{"formula": "Y2RuNiZn", "sg": "Imm2", "case": "+1% biaxial strain in the (001) plane", "xc": "DFT-r2SCAN", "average DOS within approximately ±0.2 eV of the Fermi level [states/eV per atom]": 0.647, "strain energy [meV per atom]": 1.867, "mean biaxial stress (tension positive) [GPa]": 1.422}
{"formula": "Al4NP2Sb", "sg": "P3m1", "case": "at the lattice parameters of Ga4NP2Sb", "xc": "r2SCAN+SOC", "average DOS within approximately ±0.2 eV of the Fermi level [states/eV per atom]": 0.076}
{"formula": "PdNiSn4", "sg": "P4/mmm", "case": "under 2 GPa pressure", "xc": "LDA (VWN)", "average DOS within approximately ±0.2 eV of the Fermi level [states/eV per atom]": 0.443}
{"formula": "ZrMoS3Te", "sg": "P3m1", "xc": "rVV10", "average DOS within approximately ±0.2 eV of the Fermi level [states/eV per atom]": 0.525, "Hill shear modulus [GPa]": 18.04, "E_Hill [GPa]": 46.99, "C11 [GPa]": 98.08, "C12 [GPa]": 31.78, "C13 [GPa]": 17.54}
{"formula": "SiSn", "sg": "R-3m", "xc": "WC", "average DOS within approximately ±0.2 eV of the Fermi level [states/eV per atom]": 0.219}
{"formula": "CaPdAgGa", "sg": "R3m", "xc": "DFT (LDA)", "average DOS within approximately ±0.2 eV of the Fermi level [states/eV per atom]": 0.484, "average Fermi velocity [10⁵ m/s]": 7.148}
{"formula": "WTiRu2C4", "sg": "Pmm2", "xc": "SCAN+rVV10", "average DOS within approximately ±0.2 eV of the Fermi level [states/eV per atom]": 0.254}
{"formula": "Au3AgCu2", "sg": "P4/mmm", "xc": "AM05", "average DOS within approximately ±0.2 eV of the Fermi level [states/eV per atom]": 0.286}
{"formula": "FeB4", "sg": "Immm", "xc": "AM05", "average DOS within approximately ±0.2 eV of the Fermi level [states/eV per atom]": 0.197}
{"formula": "SrCaNi2Zn", "sg": "Imm2", "case": "at the lattice parameters of SrCaPd2Zn", "xc": "r2SCAN+rVV10", "average DOS within approximately ±0.2 eV of the Fermi level [states/eV per atom]": 0.552}
{"formula": "PtAlF6", "sg": "C2/m", "xc": "vdW-DF3-opt2", "average DOS within approximately ±0.2 eV of the Fermi level [states/eV per atom]": 0.681}
{"formula": "V2GeC", "sg": "P63/mmc", "xc": "vdW-DF2", "average DOS within approximately ±0.2 eV of the Fermi level [states/eV per atom]": 0.720}